Calculated properties

According to r²SCAN+rVV10 with HSE06 band edges, a Zn vacancy (V_Zn) in trigonal CdSe2Zn (P3m1) has a (2+/0) defect level above the top of the valence band of 0.15 eV, a (2+/0) defect level below the bottom of the conduction band of 1.60 eV, a (−/2−) defect level above the top of the valence band of 0.69 eV and a (−/2−) defect level below the bottom of the conduction band of 1.07 eV.